We ran r2SCAN on V_Si + 2 H near the Si2N2O/Si(001) interface (3.5 Å deep in Si, measured from interface 1) (remark: one site in one model; a broken-symmetry spin state; an unsure charge correction; not checked against measurements) and found that its binding energy (positive if bound) relative to 2 separate atoms of interstitial H 8.4 Å into the Si (Fermi level at the VBM of Si) is 4.89 eV and its binding energy (positive if bound) relative to 2 separate atoms of interstitial H 8.4 Å into the Si (Fermi level at mid-gap of Si) is 5.27 eV.